Simulation summary

MnHgTe2 (R-3m), Al substituting for Hg, 1 in 7
functional: SOGGA
remark: doubtful: it includes the strain energy of another functional's geometry
energy of substitution: 0.76 eV